PET-OMat-S (machine-learned potential) run on Al2GaMn (space group I4/mmm) (remark: without LO-TO splitting) finished: highest zone-center phonon = 378 cm⁻¹
HSE06 hybrid DFT run on Sr3Ag2Sn2P4 (space group P-3m1) (remark: without LO-TO splitting) finished: highest zone-center phonon = 297 cm⁻¹
r2SCAN meta-GGA run on Cs2AgRhCl6 (space group P-3m1), +2% biaxial strain in the (10-10) plane, other dimensions held (remark: without LO-TO splitting) finished: highest zone-center phonon = 298 cm⁻¹
DFT (PBEsol) run on AuCd-type IrMo, +2% biaxial strain parallel to (001) (remark: doubtful: differences from other cells or methods may come from unequal k-meshes, smearings or other settings; without LO-TO splitting) finished: highest zone-center phonon = 224 cm⁻¹
HSE06 hybrid DFT run on PdMoZr2 (space group P4/mmm) (remark: without LO-TO splitting) finished: highest zone-center phonon = 233 cm⁻¹
rVV10 run on F (space group Fmmm), at 1 GPa (remark: without LO-TO splitting) finished: highest zone-center phonon = 917 cm⁻¹
DFT (PBEsol) run on ScNb2Zn (space group P4/mmm) (remark: without LO-TO splitting) finished: highest zone-center phonon = 254 cm⁻¹
r2SCAN+D3(BJ) run on InSbTe3 (space group R3m) (remark: without LO-TO splitting) finished: highest zone-center phonon = 170 cm⁻¹
PET-OMat-S (machine-learned potential) run on MoYGe (space group P4/nmm) (remark: without LO-TO splitting) finished: highest zone-center phonon = 238 cm⁻¹
AM05 run on PdYLiSi (space group F-43m) (remark: without LO-TO splitting) finished: highest zone-center phonon = 385 cm⁻¹
DFT-LDA run on Tl2ICl (space group Amm2), +1% biaxial strain parallel to (001) (remark: without LO-TO splitting) finished: highest zone-center phonon = 119 cm⁻¹
r2SCAN+D3(BJ)-ATM run on Al3InPAs3 (space group Pmm2), -3% strain along [010], no Poisson relaxation (remark: without LO-TO splitting) finished: highest zone-center phonon = 441 cm⁻¹
DFT (PBEsol) run on Sn3As4 (space group I-43d) (remark: without LO-TO splitting) finished: highest zone-center phonon = 221 cm⁻¹
HSE06 hybrid DFT run on MnCr2Ta (space group F-43m) (remark: without LO-TO splitting) finished: highest zone-center phonon = 311 cm⁻¹
PET-OMat-S (machine-learned potential) run on CuTiMg2 (space group I4/mmm) (remark: without LO-TO splitting) finished: highest zone-center phonon = 280 cm⁻¹
DFT-LDA run on PbCd2SeTe2 (space group Cm) (remark: doubtful: it relaxed to a cell whose proportions differ from the given one's by over 8%; without LO-TO splitting) finished: highest zone-center phonon = 192 cm⁻¹